Calculated properties

1. GaCo4Fe (No. 12), H at an interstitial site: r2SCAN meta-GGA binding energy of an extra hydrogen atom to the host lattice -0.53 eV, ΔV on adding one H atom 2.9 Å³
2. Ga5NiSc (No. 123), H at an interstitial site: r2SCAN meta-GGA binding energy of an extra hydrogen atom to the host lattice -0.82 eV, ΔV on adding one H atom 2.8 Å³, change in the cell's net magnetic moment due to a single hydrogen interstitial 0.00 μ_B
3. Ni3Co8 (No. 12), H at an interstitial site: r2SCAN meta-GGA binding energy of an extra hydrogen atom to the host lattice -0.25 eV, ΔV on adding one H atom 2.1 Å³, change in the cell's net magnetic moment due to a single hydrogen interstitial -0.32 μ_B, decrease in total magnetic moment on adding one H atom 0.32 μ_B
4. Hf2CN (No. 166), H at an interstitial site: r2SCAN meta-GGA binding energy of an extra hydrogen atom to the host lattice -1.59 eV, ΔV on adding one H atom 2.9 Å³, change in the cell's net magnetic moment due to a single hydrogen interstitial 0.00 μ_B
5. IrY3O (No. 63), H at an interstitial site: r2SCAN meta-GGA binding energy of an extra hydrogen atom to the host lattice 0.87 eV, ΔV on adding one H atom 2.3 Å³, change in the cell's net magnetic moment due to a single hydrogen interstitial 0.00 μ_B
6. In2Pt3 (No. 194), H at an interstitial site: r2SCAN meta-GGA binding energy of an extra hydrogen atom to the host lattice -0.27 eV, ΔV on adding one H atom 4.5 Å³, change in the cell's net magnetic moment due to a single hydrogen interstitial 0.00 μ_B
7. Ni4LuAs2 (No. 136), H at an interstitial site: r2SCAN meta-GGA binding energy of an extra hydrogen atom to the host lattice -0.06 eV, ΔV on adding one H atom 3.9 Å³, change in the cell's net magnetic moment due to a single hydrogen interstitial 0.00 μ_B
8. alpha-SrSiO3 (C2/c), interstitial H: r2SCAN meta-GGA binding energy of an extra hydrogen atom to the host lattice -2.21 eV, ΔV on adding one H atom 1.0 Å³, change in the cell's net magnetic moment due to a single hydrogen interstitial 1 μ_B
9. Co2FeB (No. 62), H at an interstitial site: r2SCAN meta-GGA binding energy of an extra hydrogen atom to the host lattice -0.50 eV, ΔV on adding one H atom 2.1 Å³, change in the cell's net magnetic moment due to a single hydrogen interstitial -0.20 μ_B, decrease in total magnetic moment on adding one H atom 0.20 μ_B
10. Zr5C3N2 (No. 166), H at an interstitial site: r2SCAN meta-GGA binding energy of an extra hydrogen atom to the host lattice -1.06 eV, ΔV on adding one H atom 2.3 Å³, change in the cell's net magnetic moment due to a single hydrogen interstitial 0.00 μ_B
11. gamma-Ta2Ba4O9 (No. 176), H at an interstitial site: r2SCAN meta-GGA binding energy of an extra hydrogen atom to the host lattice -1.95 eV, ΔV on adding one H atom -1.1 Å³, change in the cell's net magnetic moment due to a single hydrogen interstitial 1 μ_B
12. Ga3Ca2 (No. 43), H at an interstitial site: r2SCAN meta-GGA binding energy of an extra hydrogen atom to the host lattice 0.22 eV, ΔV on adding one H atom 2.0 Å³, change in the cell's net magnetic moment due to a single hydrogen interstitial 0.00 μ_B
13. Rh2Si (No. 140), H at an interstitial site: r2SCAN meta-GGA binding energy of an extra hydrogen atom to the host lattice -0.02 eV, ΔV on adding one H atom 2.8 Å³, change in the cell's net magnetic moment due to a single hydrogen interstitial 0.00 μ_B
14. Y4C7 (P21/c), interstitial H: r2SCAN meta-GGA (remark: may include the filling of a band) binding energy of an extra hydrogen atom to the host lattice 0.10 eV
15. La4Pd3Sn (Pmm2), interstitial H: r2SCAN meta-GGA binding energy of an extra hydrogen atom to the host lattice 0.85 eV, ΔV on adding one H atom 0.0 Å³, change in the cell's net magnetic moment due to a single hydrogen interstitial 0.00 μ_B
16. Ti4ZrN (No. 15), H at an interstitial site: r2SCAN meta-GGA binding energy of an extra hydrogen atom to the host lattice 0.73 eV, ΔV on adding one H atom 2.8 Å³, change in the cell's net magnetic moment due to a single hydrogen interstitial 0.00 μ_B
17. In2Sc3Te6 (No. 12), H at an interstitial site: r²SCAN+rVV10 binding energy of an extra hydrogen atom to the host lattice -0.89 eV, ΔV on adding one H atom 16.3 Å³, change in the cell's net magnetic moment due to a single hydrogen interstitial 0.00 μ_B
18. Zn2Pt9Sb (No. 123), H at an interstitial site: DFT-LDA binding energy of an extra hydrogen atom to the host lattice -0.03 eV, ΔV on adding one H atom 3.4 Å³, change in the cell's net magnetic moment due to a single hydrogen interstitial 0.00 μ_B
19. GaMg16Sr2 (No. 160), H at an interstitial site: r2SCAN meta-GGA binding energy of an extra hydrogen atom to the host lattice 0.14 eV, ΔV on adding one H atom -0.2 Å³, change in the cell's net magnetic moment due to a single hydrogen interstitial 0.00 μ_B
20. Ga5Co2La (No. 71), H at an interstitial site: r2SCAN meta-GGA binding energy of an extra hydrogen atom to the host lattice 0.09 eV, ΔV on adding one H atom 2.7 Å³, change in the cell's net magnetic moment due to a single hydrogen interstitial 0.00 μ_B
21. Ca6MnN5 (P63/mcm), interstitial H: r2SCAN meta-GGA binding energy of an extra hydrogen atom to the host lattice -0.01 eV, ΔV on adding one H atom 0.3 Å³, change in the cell's net magnetic moment due to a single hydrogen interstitial 1 μ_B
22. V2Hf2C3 (No. 12), H at an interstitial site: r2SCAN meta-GGA binding energy of an extra hydrogen atom to the host lattice 0.43 eV, ΔV on adding one H atom 1.5 Å³, change in the cell's net magnetic moment due to a single hydrogen interstitial 0.00 μ_B
23. Pd13Mo3 (No. 38), H at an interstitial site: r2SCAN meta-GGA binding energy of an extra hydrogen atom to the host lattice -0.06 eV, ΔV on adding one H atom 2.5 Å³, change in the cell's net magnetic moment due to a single hydrogen interstitial 0.00 μ_B
24. CuZr4Si (No. 124), H at an interstitial site: r2SCAN meta-GGA binding energy of an extra hydrogen atom to the host lattice 0.89 eV, ΔV on adding one H atom 2.7 Å³, change in the cell's net magnetic moment due to a single hydrogen interstitial -0.27 μ_B